First-principles data

| formula | space group | method | mass per unit volume [g cm⁻³] | energy relative to the most stable decomposition products [meV atom⁻¹] | cohesive energy of the solid [eV/atom] |
|---|---|---|---|---|---|
| Ba3SrCaO(O2)4 | P4/nmm | r²SCAN | 5.13 | 55 | 4.74 |